* (10-10) NiAs-type nickel(II) telluride surface, t_film = 13.8 Å: DFT (PBEsol) (remark: doubtful) distance between the film's outermost nuclei 12.53 Å
* (11-20) rhombohedral CuLiHBr surface [R3m, #160], t_film = 7.5 Å: DFT (PBE) distance between the film's outermost nuclei 6.284 Å, shortest distance between two atoms 1.551 Å
* δ-TiH2 [Fm-3m], (110) surface, 4.7 Å film: DFT (PBE) distance between the film's outermost nuclei 3.284 Å, shortest distance between two atoms 1.794 Å
* (0001) hexagonal PrH3O3 surface, t_film = 3.7 Å: DFT (PBE) distance between the film's outermost nuclei 4.120 Å, shortest distance between two atoms 0.969 Å
* (001) tetragonal niobium monohydride surface [I4/mmm, #139], t_film = 5.9 Å: DFT (PBEsol) distance between the film's outermost nuclei 4.099 Å, shortest distance between two atoms 1.821 Å
* (0001) β-germanium nitride surface [P63/m, #176], t_film = 4.6 Å: DFT (PBEsol) distance between the film's outermost nuclei 3.846 Å
* cubic RbBH4 [F-43m], (001) surface, 13.9 Å film: DFT (PBE) distance between the film's outermost nuclei 11.98 Å, shortest distance between two atoms 1.231 Å
* (110) rock-salt lithium hydride surface, t_film = 8.5 Å: DFT (PBE) distance between the film's outermost nuclei 7.006 Å, shortest distance between two atoms 1.875 Å
* orthorhombic BaCl2 [Pnma], (001) surface, 9.4 Å film: DFT (r2SCAN) (remark: doubtful) distance between the film's outermost nuclei 7.991 Å
* fcc Fe [Fm-3m], (001) surface, 14.0 Å film: DFT (PBE) (remark: not the ground state; doubtful) distance between the film's outermost nuclei 13.01 Å
* rutile GeO2 [P42/mnm], (001) surface, 4.3 Å film: DFT (PBEsol) distance between the film's outermost nuclei 3.219 Å
* (10-11) hcp cadmium surface [P63/mmc, #194], t_film = 11.9 Å: DFT (PBE) (remark: doubtful: the cells may differ in a second way, such as a distortion that only some of them made, so their differences needn't come from the stated change) distance between the film's outermost nuclei 10.49 Å
* (110) cubic intermetallic TlBi surface [F-43m, #216], t_film = 9.7 Å: DFT (r2SCAN) distance between the film's outermost nuclei 8.002 Å, shortest distance between two atoms 2.969 Å
* (11-20) trigonal strontium cerate surface [P3m1, #156], t_film = 3.9 Å: DFT (PBE) distance between the film's outermost nuclei 2.290 Å
* (010) orthorhombic sodium manganese hydride NaMnH4 surface [Cmmm, #65], t_film = 13.5 Å: DFT (PBEsol) distance between the film's outermost nuclei 12.59 Å, shortest distance between two atoms 1.620 Å
* (110) monoclinic sodium hydroxide surface [P21/m, #11], t_film = 9.4 Å: DFT (PBEsol) distance between the film's outermost nuclei 9.598 Å, shortest distance between two atoms 0.973 Å
* (100) monoclinic calcium magnesium hydride CaMgH4 surface [P21/m, #11], t_film = 11.5 Å: DFT (PBE) distance between the film's outermost nuclei 12.75 Å, shortest distance between two atoms 1.789 Å
* (110) cubic rubidium hexafluorosilicate surface [Fm-3m, #225], t_film = 9.2 Å: DFT (r2SCAN) (remark: doubtful) distance between the film's outermost nuclei 8.208 Å
* (001) tetragonal rubidium calcium hydride Rb2CaH4 surface [I4/mmm, #139], t_film = 21.9 Å: DFT (PBEsol) distance between the film's outermost nuclei 19.18 Å, shortest distance between two atoms 2.220 Å
* NaBH4 [P42/nmc], (001) surface, 11.6 Å film: DFT (PBEsol) distance between the film's outermost nuclei 10.33 Å, shortest distance between two atoms 1.231 Å
* (110) cubic strontium hydride surface [Fm-3m, #225], t_film = 10.4 Å: DFT (PBE) distance between the film's outermost nuclei 8.237 Å, shortest distance between two atoms 2.422 Å
* (110) orthorhombic SiGeO4 surface [C2221, #20], t_film = 15.0 Å: DFT (PBEsol) distance between the film's outermost nuclei 13.83 Å, shortest distance between two atoms 1.613 Å
* Mg3H2Cl4 [I4/mmm], (100) surface, 3.6 Å film: DFT (PBEsol) distance between the film's outermost nuclei 3.258 Å, shortest distance between two atoms 1.684 Å
* HPbOBr [Pnma], (100) surface, 3.6 Å film: DFT (r2SCAN) distance between the film's outermost nuclei 4.560 Å, shortest distance between two atoms 0.969 Å
* Ca3SnH2 [Cmcm], (110) surface, 13.8 Å film: DFT (PBEsol) distance between the film's outermost nuclei 12.58 Å, shortest distance between two atoms 2.165 Å
* (11-20) trigonal GaCaGeH surface [P3m1, #156], t_film = 8.3 Å: DFT (r2SCAN) distance between the film's outermost nuclei 8.407 Å, shortest distance between two atoms 1.630 Å
* (100) tetragonal cesium strontium bismuth antimonide Cs5Sr2BiSb2 surface [I4mm, #107], t_film = 9.0 Å: DFT (PBE) (remark: doubtful: the cells may differ in a second way, such as a distortion that only some of them made, so their differences needn't come from the stated change) distance between the film's outermost nuclei 8.119 Å
* (111) cubic magnesium osmium hydride Mg2OsH6 surface [Fm-3m, #225], t_film = 11.5 Å: DFT (PBEsol) distance between the film's outermost nuclei 9.808 Å, shortest distance between two atoms 1.695 Å
* diaspore (HAlO2), (010)-oriented surface, t_film = 4.3 Å: DFT (PBEsol) distance between the film's outermost nuclei 5.035 Å, shortest distance between two atoms 0.994 Å
* alpha-KHF2 [I4/mcm], (100) surface, 10.9 Å film: DFT (r2SCAN) distance between the film's outermost nuclei 9.891 Å, shortest distance between two atoms 1.065 Å
* (010) gamma-aluminum hydride surface, t_film = 7.3 Å: DFT (PBEsol) distance between the film's outermost nuclei 7.114 Å, shortest distance between two atoms 1.593 Å
* (110) rock-salt nickel hydride surface, t_film = 15.8 Å: DFT (PBE) distance between the film's outermost nuclei 14.35 Å, shortest distance between two atoms 1.723 Å